N–Nb pair (3-fold coordinated N) in 3-nm-thick HfO2 on top of 1-nm-thick SiO2 | VASP (PBEsol, Makov-Payne) | log₁₀ of the threshold voltage shift ΔV_th in mV -0.386 | log₁₀[J_g/(A/cm²)] -2.16 | log₁₀ RTN (µV) 2.13